First-principles data

LiSr2IO6 [C2/m] | r²SCAN | avg. Bader charge (Li): 0.92 e | avg. Bader charge (Sr): 1.65 e | avg. Bader charge (I): 3.64 e | avg. Bader charge (O): -1.31 e
ScTi4Rh5 [P4/mmm] | r²SCAN | avg. Bader charge (Sc): 1.54 e | avg. Bader charge (Ti): 1.46 e | avg. Bader charge (Rh): -1.48 e
double perovskite neodymium magnesium titanate | r²SCAN | avg. Bader charge (Nd): 2.20 e | avg. Bader charge (Mg): 1.75 e | avg. Bader charge (Ti): 2.32 e | avg. Bader charge (O): -1.41 e
Ge₄La₃Rh₂ [No. 12] | r²SCAN | avg. Bader charge (La): 1.44 e | avg. Bader charge (Rh): -0.82 e | avg. Bader charge (Ge): -0.67 e
AlCaHfIr₂ [No. 119] | r²SCAN | avg. Bader charge (Ca): 1.43 e | avg. Bader charge (Hf): 1.57 e | avg. Bader charge (Ir): -2.40 e | avg. Bader charge (Al): 1.80 e
Ge₂Ni₃Ru [No. 26] | r²SCAN | avg. Bader charge (Ni): -0.04 e | avg. Bader charge (Ru): -0.18 e | avg. Bader charge (Ge): 0.15 e
Ag₃RbTe₂ [No. 12] | r²SCAN+rVV10 | avg. Bader charge (Rb): 0.79 e | avg. Bader charge (Ag): 0.13 e | avg. Bader charge (Te): -0.58 e
CaRh12B6 [R-3m] | r²SCAN | avg. Bader charge (Ca): 1.50 e | avg. Bader charge (Rh): -0.14 e | avg. Bader charge (B): 0.04 e